DFT results

Au2AsPS8 (space group C2) was studied in PBEsol, where its calculated smallest direct gap equals 0.858 eV.

calcium titanate-type magnesium aluminate (-0.5% uniaxial strain along [001]) was studied in evGW0@r2SCAN, where its calculated smallest direct gap equals 8.694 eV.